Calculated properties

| Formula | Space group | System | Functional | Remark | Result |
|---|---|---|---|---|---|
| wurtzite BeO | P63mc | F on O's site, net spin 0 μB at charge +1 and 1 μB at charge 0 | DD-r2SCAN | one charge is never the lowest (negative U) | configuration-coordinate difference ΔQ between the q = +1 and q = 0 equilibrium geometries 2.78 amu^½ Å; maximum atomic displacement between charge states +1 and 0 0.53 Å |
| interstitial H near the interface of amorphous La2O3 on amorphous SiO2 | - | 5.5 Å into the amorphous La2O3 from interface 1, bonded to 1 La + 1 O at charge +2, bonded to 4 La at charge -1 | r2SCAN meta-GGA | one site in one model; includes a wider rearrangement of the stack; the H stays a proton, with its electrons on the stack's own atoms; not converged with the cell's size; its depth differs with its charge; the same calculation in HSE06 missed its lab check | effective correlation energy U for defect charge q = +1 4.01 eV; effective correlation energy U for defect charge q = 0 -2.31 eV |